formula & symmetry & system & functional & remark & result \\
\hline
PtPd3Ag2 & - & (001) film, about 8 Å thick (on the ordered crystal's own axes), with Au for the outermost Ag & r2SCAN & - & WF 5.16 eV \\
Te₂O₃F₂ & P1̄, no. 2 & 2D sheet, 1 layer & TASK & - & electron affinity χ 2.70 eV \\
ZrMoGe(001) & Pnma, no. 62 & 8.3 Å film & vdW-DF2 & - & electronic density of states near the Fermi level (within about 0.2 eV) 0.697 states/eV per atom \\
Al5PAsSb3 & Imm2 & (100) surface, 8.4 Å film & r2SCAN+D3(BJ) & doubtful: it includes the strain energy of another functional's geometry & surface formation energy 0.82 J m-2 \\
ZrPdGe & P2₁/m, no. 11 & - & r2SCAN & - & electronic density of states near the Fermi level (within about 0.4 eV) 0.324 states/eV per atom \\
La₄Pt₂AuPb & Pmm2, no. 25 & - & r2SCAN+rVV10+SOC & - & electronic density of states near the Fermi level (within about 0.4 eV) 0.705 states/eV per atom \\
TaNb₅As₂P₄ & P1, no. 1 & neutral P antisite on the Ta site, 48-atom cell & r2SCAN & - & mean outward relaxation of the nearest neighbours around the defect 0.015 Å; maximum displacement of a host atom from its unrelaxed position 0.046 Å \\
Mg₃SnSTe₃ & Cm, no. 8 & - & optB86b-vdW & doubtful: it includes the strain energy of another functional's geometry & formation energy -0.83 eV atom⁻¹ \\
V₃Co₇(100) & C2/m, no. 12 & 12.4 Å film & LDA & doubtful & magnetization M 0.17 Bohr magnetons per atom \\
ordered TaMo₀.₅W₀.₅SiC₃ & Cm, no. 8 & - & HSE06 & - & computed band gap 0.00 eV \\
Nb5Se4 & I4/m & Ag substituting for Nb (7-fold site), 1 in 15 & PBEsol & - & electronic density of states near the Fermi level (within about 0.4 eV) 0.480 states/eV per atom \\
CdZn₂Se₃ & P2₁/m, no. 11 & 2D sheet, 1 layer & LDA & - & computed smallest direct gap 1.916 eV \\